Compound	Theory	Remark	Activation enthalpy at 298 K (one step, from separated reactants) [kJ/mol]	Gibbs energy of activation at 298 K and 1 bar (one step, from separated reactants) [kJ/mol]	Gibbs energy of activation at 500 K and 1 bar (one step, from separated reactants) [kJ/mol]	Gibbs energy of activation at 700 K and 1 bar (one step, from separated reactants) [kJ/mol]
gas-phase reaction Sn(NEt2)4 + H2O → Sn(NEt2)3(OH) + HNEt2	ωB97M-V//PBE0-D3(BJ)	not checked against measurements; the barrier from the reactants' complex may be much higher	4.4	53	86	119